First-principles data

| Crystal | Case | Functional | Product Si–Si bond length, for the bond formed in the reaction [Å] |
|---|---|---|---|
| H-terminated Si(110) (one H per top-layer Si atom) | reaction Si-H* + Si3H8 → Si-SiH2(SiH3)* + SiH4, 1.25 nm² surface unit cell | r2SCAN+rVV10 | 2.37 |